Simulation summary

Experiment gives Al4C3 (R-3m) a formation enthalpy of -209 kJ/mol (298 K). SCAN predicts that rhombohedral aluminum carbide in R-3m, No. 166 (remark: doubtful: it includes the strain energy of another functional's geometry) has a formation energy from the elements of -0.28 eV atom⁻¹.

LAK gives Cu1 Pd1 Tl1 Zr1 in F-43m, No. 216 (constrained to the ZrPdAuTl lattice) a near-Fermi-level density of states (DOS, window half-width ≈ 0.2 eV) of 0.387 states/eV per atom and an avg. Fermi velocity v_F of 5.133 10⁵ m/s.

vdW-DF-cx gives Nb2 Si4 Ta1 V1 in Pmmm, No. 47 (external pressure of 12 GPa) a cell volume per atom of 14.1 Å³/atom.

r2SCAN meta-GGA predicts that Ga5InP4Sb2 in Pmm2 (remark: doubtful) has a CBM effective mass of 0.09 m0.

HSE06 hybrid DFT predicts that Mg1 O6 Sr1 Ta1 Y1 in F-43m, No. 216 has a formation energy from the elements of -3.07 eV atom⁻¹.

MACE-MPA-0 (machine-learned potential) gives Fe1 Nb1 Ti3 in C2/m, No. 12 a cell volume per atom of 15.6 Å³/atom.

DFT (PBEsol) predicts that VPt4Ge3 in I4/mmm (on the lattice of VRu4Ge3) has a calculated energy gap of 0.00 eV.

r2SCAN meta-GGA gives Cu2 Mo1 Ta1 Ti2 in P4mm, No. 99 a formation energy from the elements of -0.15 eV atom⁻¹.